ZrTiPt (I4mm, #107) by GGA-PBEsol => atomic volume 17 Å³ per atom
ZnIn₂SnO₆ (R3̄, #148) by r²SCAN => electron band mass 0.21 mₑ
AgHg₂InS₄ (I4̄2m, #121), +3% uniaxial strain parallel to [001] by r²SCAN+SOC => atomic volume 25 Å³ per atom
RbKAgTiOF₅ (Imm2, #44) by HSE => calculated energy gap 4.7 eV
BeGaAlSe₄ (I4̄, #82), under biaxial strain of -0.8% in the (001) plane by HSE => calculated smallest direct gap 2.849 eV, energy difference ΔE with respect to the unstrained lattice 0.744 meV atom⁻¹, mean in-plane normal stress in the tension-positive convention -0.669 GPa
Cu₃SbS₂Te₂ (Cmm2, #35) by GGA-PBEsol (remark: without LO-TO splitting) => maximum zone-center phonon frequency (no LO-TO splitting) 293 cm^-1
Lu₃GeSe₂ (Immm, #71) by PET-OMAD-S (machine-learned potential) => enthalpy of formation -1.4 eV per atom
Mg₂La₄TlGaN₂ (I4/mmm, #139) by HSE => bulk modulus K 74 GPa